Simulation summary

Formula; Space group; System; Functional; Remark; Formation energy [eV per atom]; measured
NiGe; Pm-3m; -; SCAN; doubtful: it includes the strain energy of another functional's geometry; -0.02; -
InAlTe3; Cm, monoclinic; -; r2SCAN+D4; doubtful: it includes the strain energy of another functional's geometry; -0.38; -
ordered Cr3P0.5As1.5; Cmc2_1, orthorhombic; -; PBE; -; -0.12; -
ordered Ta0.5Nb0.5Co3; P4/mmm, tetragonal; -; RPBE; doubtful: it includes the strain energy of another functional's geometry; -0.10; -
Y3Ag2AuMg3; Amm2, orthorhombic; -; r2SCAN; -; -0.24; -
Ge2SbScS5; P3m1, trigonal; -; PBE; doubtful: it includes the strain energy of another functional's geometry; -0.67; -
PbSiO3; R32, rhombohedral; -; PBE; -; -1.60; PbSiO3 (monoclinic, P2/c): formation enthalpy = -2.375 eV/atom
Zn3Ga2O6; R3m, rhombohedral; -; LDA; doubtful: it includes the strain energy of another functional's geometry; -1.81; -
CoCu3; R-3m; -; RPBE; doubtful: it includes the strain energy of another functional's geometry; 0.09; -
AsSb3Se3Te3; Cm; -; LDA; doubtful: it includes the strain energy of another functional's geometry; -0.08; -
ordered Sn0.5Si1.5GeC; P3m1, trigonal; -; rev-vdW-DF2; -; 0.17; -
Nb2MoGeSi5; Cm, monoclinic; -; PBE; -; -0.39; -
ordered Ge0.5Si0.5O2; P-42_1m, tetragonal; -; LDA; -; -2.53; -
Hf2Si3C5; R3m; -; PBEsol; -; 0.22; -
NbP; P6_3/mmc, hexagonal; optimized from the NiAs prototype; PET-OMat-S (machine-learned potential); -; -0.90; -
ordered Ga0.5Al0.5P0.5Sb0.5; P3m1, trigonal; -; PBE; -; -0.28; -
Ti2PdNiSi4; Pm, monoclinic; -; MACE-MPA-0 (machine-learned potential); doubtful: it relaxed to a cell whose proportions differ from the given one's by over 8%; -0.42; -
ZrHfSi2O8; Imm2; -; r2SCAN; -; -3.18; -
Li4NbCo3O8; R-3m, rhombohedral; -; PBEsol; -; -1.75; -
AgIn; P4/mmm, tetragonal; Cmmm starting structure; r2SCAN; -; 0.01; -
InGaNSb; R3m, rhombohedral; -; r2SCAN; doubtful: it includes the strain energy of another functional's geometry; 0.03; -
ScRuAl2O6; R3, rhombohedral; -; PBEsol; -; -2.61; -
CuGaSeTe; P4/mmm, tetragonal; -; r2SCAN; -; -0.18; -
ordered MoS1.25Se0.25Te0.5; Cm, monoclinic; -; rev-vdW-DF2; -; -0.76; -
AlNbBi2Cl2; P2/m, monoclinic; -; LDA; doubtful: it includes the strain energy of another functional's geometry; -0.45; -
AgNaBeF4; P6_3, hexagonal; -; r2SCAN; -; -2.65; -
NbSiCSn; Pmm2, orthorhombic; -; vdW-DF-cx; -; 0.52; -
TiWO5; Pmm2, orthorhombic; -; r2SCAN; -; -2.63; -
AlBN2; P-6m2; -; rev-vdW-DF2; -; -0.53; -
MnTaO2Se2; Cmmm, orthorhombic; -; LDA; doubtful: it includes the strain energy of another functional's geometry; -1.47; -
NbReMo2Se8; Imm2; -; PBE+D3(BJ); -; -0.68; -
ordered In0.8Al0.2Sb0.2As0.8; Cm, monoclinic; -; r2SCAN; -; -0.39; -